DFT results

Formula & Space group & System & Functional & Remark & Density of states within about 0.4 eV of the Fermi level [states/eV per atom] \\
\hline
PdNiSi₂ & No. 11 & - & r2SCAN meta-GGA & - & 0.302 \\
Hf2Zr3Pb & P-6m2 & Ti substituting for Zr (next to 6 Hf and 6 Zr), 16.7% Ti & SCAN & - & 0.845 \\
In₃GaSbBi₃ & No. 25 & Sn dopant on an In site (SnIn) (site 2 of 3), 8.33% Sn doping & rev-vdW-DF2 & - & 0.366 \\
MoAl₅ & No. 182 & - & r2SCAN meta-GGA & - & 0.184 \\
WNbSe₂Te₂ & No. 156 & - & PBE+rVV10L & - & 0.470 \\
CsO2 & I4/mmm & neutral Cs vacancy, under -2% of biaxial strain in the (001) plane, 24-atom cell & GGA-PBEsol & - & 1.523 \\
PtHg₄ & No. 229 & Ni dopant on a Pt site (NiPt), substitution level 1/5 & GGA-PBEsol & - & 0.212 \\
NbS₂ (niobium(IV) sulfide) & No. 194 & neutral vacant S site (VS), 24-atom host supercell & GGA-PBEsol & doubtful & 0.545 \\
1T-ZrTe2 & P-3m1 & Bi substituting for Te, 1 in 18 & DFT-LDA & - & 0.374 \\
ω-zirconium & No. 191 & substitutional Ti impurity (TiZr) (11-fold site), 11.1% Ti doping & DFT-LDA & - & 1.081 \\
BaPtP & No. 198 & - & r2SCAN meta-GGA & - & 0.377 \\
Si2CGe & P3m1 & As substituting for C (site 1 of 2), 1 in 8 & r²SCAN+rVV10 & - & 0.116 \\
TiMoSi₂ & No. 31 & - & DFT-LDA & - & 0.611 \\
HfTiGe₂Si₂ & No. 22 & neutral interstitial C (Cᵢ), 36-atom host supercell & r²SCAN+SOC & - & 0.323 \\
CrWN2 & P-3m1 & - & r2SCAN meta-GGA & - & 0.630 \\
Sc₄IrCuAl₂ & No. 166 & biaxially strained by +0.5% in the (0001) plane ({111} in cubic notation) & GGA-PBE & - & 0.595 \\